First-principles data

When Y3CdN (Pm-3m) is calculated with r2SCAN meta-GGA, the theoretical density is 5.82 g/cm³, the E_coh is 4.64 eV atom⁻¹ and the total DOS at the Fermi energy is 0.354 per eV per atom.
When HfMoN2 (P63/mmc) is calculated with HSE06 hybrid DFT, the theoretical density is 11.42 g/cm³ and the decomposition energy (negative if stable) is 432 meV per atom.
We ran r2SCAN meta-GGA on CaNi2SiP (I4mm) and found that its theoretical density is 4.95 g/cm³, its decomposition energy (negative if stable) is 24 meV per atom, its E_coh is 4.70 eV atom⁻¹ and its total DOS at the Fermi energy is 0.57 per eV per atom.
When half-Heusler MnCoSb is calculated with r2SCAN meta-GGA, the theoretical density is 7.84 g/cm³, the decomposition energy (negative if stable) is 48 meV per atom, the E_coh is 3.64 eV atom⁻¹ and the total DOS at the Fermi energy is 0.68 per eV per atom.
When Ba2Ru3O10 (C2/m) is calculated with r2SCAN meta-GGA, the theoretical density is 5.71 g/cm³, the decomposition energy (negative if stable) is 60 meV per atom and the E_coh is 5.09 eV atom⁻¹.
Experiment gives AlN (2H, P63mc) a density of 3.26 g/cm³. Experiment gives AlN (hexagonal, P63mc) a cohesive energy of 5.8 eV per atom (atomization energy from thermochemical data at 298 K). When AlN (F-43m) is calculated with r2SCAN meta-GGA, the theoretical density is 3.26 g/cm³, the decomposition energy (negative if stable) is 24 meV per atom and the E_coh is 5.80 eV atom⁻¹.
When Fe4Co (I4/m) is calculated with r2SCAN meta-GGA, the theoretical density is 8.12 g/cm³, the decomposition energy (negative if stable) is -1 meV per atom, the E_coh is 4.78 eV atom⁻¹ and the total DOS at the Fermi energy is 0.46 per eV per atom.
Experiment gives Cu2ZnGeS4 (orthorhombic, Pmn21) a density of 4.35 g/cm³. We ran r2SCAN+rVV10 on kesterite Cu2ZnGeS4 (I-4) and found that its theoretical density is 4.46 g/cm³, its decomposition energy (negative if stable) is -7 meV per atom and its E_coh is 3.86 eV atom⁻¹.
When HgIn2Se4 (I-4) is measured, the density is 6.3 g/cm³ (defect chalcopyrite). When defect chalcopyrite mercury indium selenide is calculated with r2SCAN+rVV10, the theoretical density is 6.20 g/cm³, the decomposition energy (negative if stable) is -22 meV per atom and the E_coh is 2.98 eV atom⁻¹.
When TlSmS2 (R-3m) is calculated with r2SCAN+rVV10, the theoretical density is 6.48 g/cm³ and the decomposition energy (negative if stable) is -17 meV per atom.
When Zn3MnCr8Se16 (R3m) is calculated with r2SCAN meta-GGA, the theoretical density is 5.43 g/cm³, the decomposition energy (negative if stable) is 0 meV per atom and the E_coh is 3.59 eV atom⁻¹.
When Heusler Fe2VGa is calculated with r2SCAN meta-GGA, the theoretical density is 7.93 g/cm³, the decomposition energy (negative if stable) is 18 meV per atom, the E_coh is 4.37 eV atom⁻¹ and the total DOS at the Fermi energy is 0.35 per eV per atom.
In experiments on MgAl2O4 (Fd-3m), the density is 3.55 g/cm³ (spinel, specific gravity of mineral). We ran SCAN on MgAl2O4 spinel (Fd-3m) and found that its theoretical density is 3.61 g/cm³.
We ran r2SCAN meta-GGA on ZrNb2C2 (C2/c) and found that its theoretical density is 7.20 g/cm³, its decomposition energy (negative if stable) is 71 meV per atom, its E_coh is 7.44 eV atom⁻¹ and its total DOS at the Fermi energy is 0.46 per eV per atom.
We ran r2SCAN meta-GGA on Zr2CuAs (P21/m) and found that its theoretical density is 7.39 g/cm³, its decomposition energy (negative if stable) is 17 meV per atom, its E_coh is 5.34 eV atom⁻¹ and its total DOS at the Fermi energy is 0.66 per eV per atom.
We ran r2SCAN+U on Ni3O4 (Cmmm) and found that its theoretical density is 5.75 g/cm³ and its decomposition energy (negative if stable) is 10 meV per atom.
We ran r2SCAN meta-GGA on Sc2Fe3Si (P63/mmc) and found that its theoretical density is 5.45 g/cm³, its decomposition energy (negative if stable) is -46 meV per atom, its E_coh is 4.89 eV atom⁻¹ and its total DOS at the Fermi energy is 0.20 per eV per atom.
We ran r2SCAN meta-GGA on Y2OS2 (C2/m) and found that its theoretical density is 3.80 g/cm³, its decomposition energy (negative if stable) is 85 meV per atom and its E_coh is 6.27 eV atom⁻¹.
When Li2MnGeO4 (Pmn21) is calculated with r2SCAN+U, the theoretical density is 3.83 g/cm³ and the decomposition energy (negative if stable) is -29 meV per atom.
When HfWO4 (P-1) is calculated with r2SCAN meta-GGA, the theoretical density is 10.21 g/cm³ and the E_coh is 7.13 eV atom⁻¹.
We ran r2SCAN meta-GGA on ordered PbTe0.5Se0.5 (R-3m) and found that its theoretical density is 8.04 g/cm³, its decomposition energy (negative if stable) is 9 meV per atom and its E_coh is 3.19 eV atom⁻¹.
In experiments on CrO2 (P42/mnm), the density is 4.8 g/cm³ (powder). When chromium(IV) oxide (Pnma) is calculated with r2SCAN+U, the theoretical density is 4.47 g/cm³, the decomposition energy (negative if stable) is 76 meV per atom and the total DOS at the Fermi energy is 0.14 per eV per atom.
When CeTiGe (P4/nmm) is calculated with r2SCAN meta-GGA, the theoretical density is 6.35 g/cm³, the decomposition energy (negative if stable) is 20 meV per atom, the E_coh is 4.88 eV atom⁻¹ and the total DOS at the Fermi energy is 1.13 per eV per atom.
We ran r2SCAN+rVV10 on NiZr2Te4 (Cm) and found that its theoretical density is 6.83 g/cm³, its decomposition energy (negative if stable) is 27 meV per atom, its E_coh is 4.70 eV atom⁻¹ and its total DOS at the Fermi energy is 0.14 per eV per atom.